Compound; Symmetry; System; Method; Remark; Result
Ga3Y5; C2/m; neutral Y vacancy (site 3 of 4), 32-atom cell; HSE06; -; DOS within ~0.4 eV of EF 0.645 states/eV per atom
Al4AgCo2; R3m; Co-site Pt (3-fold site), 1 in 8; PBEsol; -; substitutional energy -1.42 eV
SnAs; R3m; isolated sheet, 1 layer; rVV10; -; calculated bandgap 1.04 eV
BiAgFr2I6; Fm-3m; Bi-site Pb, 1 in 4; PBEsol; doubtful; substitutional energy -0.06 eV
HfCuGa; P-62m; -; r²SCAN; -; volume 15.8 Å³/atom
Ni5Cu7; P3m1; -; r²SCAN; -; "lattice parameter a 2.491 Å; cell length c 24.63 Å"
MgCaSrPAs; Cmc21; -; r²SCAN; -; "lattice parameter a 4.313 Å; unit-cell edge length b 16.66 Å; cell length c 7.229 Å"
ReMo3S6Te2; P1; -; HSE06+D3(BJ); -; DOS within ~0.4 eV of EF 0.179 states/eV per atom
CdPbSeTe; P1; Pb-site In (next to 3 Se), 1 in 9; rVV10; -; "lattice parameter a 4.474 Å; unit-cell edge length b 9.929 Å; cell length c 10.09 Å; average nearest-neighbor distance at the 3-coordinate dopant site 2.806 Å; relative change in mean atomic volume -0.777 %"
CoMg3Ca4S8; Fmm2; -; r²SCAN; -; net magnetic moment μ 0.19 Bohr magnetons per atom
Co3Ti2Y; P4/mmm; (110) facet, 10.5 Å film; PBEsol; -; DOS within ~0.2 eV of EF 0.915 states/eV per atom
CrRb2Cl4; I4/mmm; (100) facet, 9.9 Å film; HSE06; -; max. atomic spin moment ms 3.613 μ_B
layered hexagonal MoMgN2; -; Mo-site Pt, 1 in 8; vdW-DF-cx; -; "calculated widest gap in the density of states around EF 0.261 eV; calculated highest occupied to lowest unoccupied eigenvalue gap 0.000 eV"
NiIr8; Immm; -; r²SCAN; -; DOS within ~0.4 eV of EF 1.060 states/eV per atom
VZr2Hf2S10; C2/m; Zr-site Ga, 1 in 4; ωB97X; -; "calculated widest gap in the density of states around EF 6.311 eV; calculated highest occupied to lowest unoccupied eigenvalue gap 6.311 eV; total spin moment per cell 1 μ_B; max. atomic spin moment ms 1.106 μ_B"
YHOSe; P21/m; -; PBEsol; -; calculated minimum direct band gap 2.675 eV
AlTi5Sb2; C2/c; -; TASK; -; DOS within ~0.4 eV of EF 0.752 states/eV per atom
Cd2Si2AsP3; C2; -; PET-OMAD-S (machine-learned potential); -; bulk modulus B0 77 GPa
WIn2TlO3F3; R3; -; PBEsol; doubtful: the cell and its end members may not have kept one structure; enthalpy of mixing ΔH_mix from the R3 end members Tl3WO3F3 and In3WO3F3 2.595 meV atom⁻¹
Ni2TiZrGe2; R3m; (11-20) facet, 8.1 Å film; PBEsol; doubtful: the gap is so narrow that the bands may be crossed or inverted; calculated minimum direct band gap 0.121 eV
cubic Laves phase Cr2Nb; -; Nb-site Cu, 1 in 8; vdW-DF-cx; doubtful: it includes the strain energy of another functional's geometry; substitutional energy 1.09 eV
SnZn4GeO8; C2/m; -; PBEsol; -; "calculated widest gap in the density of states around EF 1.035 eV; calculated highest occupied to lowest unoccupied eigenvalue gap 1.035 eV"
rock-salt InP; Fm-3m; In-site Hf, 25% Hf; WC; -; DOS within ~0.4 eV of EF 0.294 states/eV per atom
Sc2PAs; P4/mmm; neutral Li interstitial, 32-atom cell; HSE06; -; DOS within ~0.4 eV of EF 0.114 states/eV per atom